Calculated properties

OH-terminated wz-CoO(0001), 5.7 bridge-bonded OH per nm², a model for cobalt's native oxide, reaction [C5H7O2]* + Ru(tmm)(CO)3 → [C5H7O2]Ru(tmm)(CO)2* + CO (Ru(tmm)(CO)3 = tricarbonyl(trimethylenemethane)ruthenium) at a full inhibitor layer of acetylacetone (enol) (bound by Hacac + OH* → C5H7O2* + H2O; 2.8 per nm²), A = 1.40 nm², P = 10 Pa
functional: transition-state theory on optB88-vdW//r2SCAN+rVV10
remark: not checked against measurements; from a constrained structure, not a true saddle; other bonds change too; this method nearly closes the oxide's gap; with estimated vibrations
log10 of the rate constant from the adsorbed state in s⁻¹ at 250 °C: -31.2

bare W(110) slab, reaction SiMe2Cl2 → SiC2H6* + Cl* + Cl* (SiMe2Cl2 = dichlorodimethylsilane), A = 1.13 nm², P = 10 Pa
functional: transition-state theory on rev-vdW-DF2//r2SCAN+rVV10
remark: this method missed its lab check on sticking probabilities; with estimated vibrations
log10 of the rate constant from the adsorbed state in s⁻¹ at 250 °C: 8.5

amorphous Al$_2$O$_3$ with 7.2 OH per 100 Å² of surface, reaction O-H* + MoCp2H2 → O-MoH2(C5H5)* + CpH (MoCp2H2 = bis(cyclopentadienyl)dihydridomolybdenum) at a full inhibitor layer of aniline (bound by aniline + OH* → C6H6N* + H2O; 4.5 per nm²), A = 1.11 nm², P = 10 Pa
functional: transition-state theory on rev-vdW-DF2//r2SCAN+rVV10
remark: not checked against measurements; from a constrained structure, not a true saddle; one patch of a glass that a learned potential made; the slab has a lower form; with estimated vibrations
log10 of the rate constant from the adsorbed state in s⁻¹ at 250 °C: -62.7

a-Si$_3$N$_4$ with an areal density of 4.3 per nm² for NH$_2$ and 4.3 per nm² for NH, reaction Mo(CO)6 → MoC6O6(NH2)* (in which the surface's Si-N bond parts, with what it took from the surface in brackets) at a full inhibitor layer of butyltrihydroxysilane (bound by Si(nBu)(OH)3 + NH2* → SiC4H11O3* + NH3; 3.4 per nm²), A = 1.16 nm², P = 10 Pa
functional: transition-state theory on HSE06-D3(BJ)//r2SCAN+rVV10
remark: not checked against measurements; from a constrained structure, not a true saddle; its edge-sharing tetrahedra may be unusually reactive; one patch of a glass that a learned potential made; the slab has a lower form; with estimated vibrations
log10 of the rate constant from the adsorbed state in s⁻¹ at 250 °C: -30.9

bare Cu(111) slab, reaction Ru(tmm)(CO)3 → Ru(CO)3* + tmm* (Ru(tmm)(CO)3 = tricarbonyl(trimethylenemethane)ruthenium) at a full inhibitor layer of butanethiol (bound by BuSH → C4H9S* + ½ H2; 6.1 per nm²), A = 1.48 nm², P = 10 Pa
functional: transition-state theory on optB88-vdW//r2SCAN+rVV10
remark: not checked against measurements; a surface atom is drawn up, over an unknown barrier; from a constrained structure, not a true saddle; its electronic state is in doubt; with estimated vibrations
log10 of the rate constant from the adsorbed state in s⁻¹ at 250 °C: -30.8

dried amorphous SiO$_2$ with 1.4 × 10¹⁴ free OH/cm² and strained, exposed surface Si, reaction [C4H9S]* + Hf(NMe2)4 → NMe2* + [C4H9S]Hf(NMe2)3 (Hf(NMe2)4 = tetrakis(dimethylamido)hafnium) at a full inhibitor layer of butanethiol (bound by BuSH → C4H9S* + H*; 0.7 per nm²), A = 1.45 nm², P = 10 Pa
functional: transition-state theory on rev-vdW-DF2//r2SCAN+rVV10
remark: not checked against measurements; an unconfirmed saddle; one patch of a glass that a learned potential made; the slab has a lower form; with estimated vibrations
log10 of the rate constant from the adsorbed state in s⁻¹ at 250 °C: -1.6

amorphous HfO$_2$ with 6.7 OH per 100 Å² of surface, reaction MoO2Cl2 → MoO2Cl* + Cl* at a full inhibitor layer of ethanol (bound by EtOH + OH* → C2H5O* + H2O; 5.9 per nm²), A = 1.19 nm², P = 10 Pa
functional: transition-state theory on optB88-vdW//r2SCAN+rVV10
remark: not checked against measurements; one patch of a glass that a learned potential made; with estimated vibrations
log10 of the rate constant from the adsorbed state in s⁻¹ at 400 °C: 2.3

bare Ru(0001) slab, reaction HfCp2Cl2 → C10H9Cl2Hf* + H* (by C-H scission; HfCp2Cl2 = dichlorobis(cyclopentadienyl)hafnium) at a full inhibitor layer of butanethiol (bound by BuSH → C4H9S* + ½ H2; 5.7 per nm²), A = 1.57 nm², P = 10 Pa
functional: transition-state theory on rev-vdW-DF2//r2SCAN+rVV10
remark: not checked against measurements; a surface atom is drawn up, over an unknown barrier; from a constrained structure, not a true saddle; the inhibitors move aside, over an unknown barrier; with estimated vibrations
log10 of the rate constant from the adsorbed state in s⁻¹ at 250 °C: -54.5

hydroxylated monoclinic ZrO2(-111), with 4.5 bridging OH per nm², reaction O-H* + Ru(tmm)(CO)3 → O-Ru(CO)3(tmm·H)* (Ru(tmm)(CO)3 = tricarbonyl(trimethylenemethane)ruthenium) at a full inhibitor layer of (dimethylamino)trimethylsilane (bound by SiMe3(NMe2) + H* → SiC3H9* + C2H7N; 3.0 per nm²), 1.33 nm² cell, gas at 10 Pa
functional: transition-state theory on ωB97M-V//r2SCAN+rVV10
remark: not checked against measurements; from a constrained structure, not a true saddle; with estimated vibrations
log10 of the rate constant from the adsorbed state in s⁻¹ at 250 °C: -27.9

Cl-capped silicon (100)-(2×1) surface, one Cl on each atom of the dimers, reaction Ge2H6 → GeH2(GeH3)* + H* (opening one of the surface's Si-Si bonds), A = 1.18 nm², P = 10 Pa
functional: transition-state theory on optB88-vdW//r2SCAN+rVV10
remark: r2SCAN+rVV10 missed its lab check on sticking probabilities; a lower path may exist; with estimated vibrations
log10 of the rate constant from the adsorbed state in s⁻¹ at 250 °C: -8.4